formula; space group; method; remark; top optical phonon [cm⁻¹]
CuSnBi; F-43m; LDA; without LO-TO splitting; 112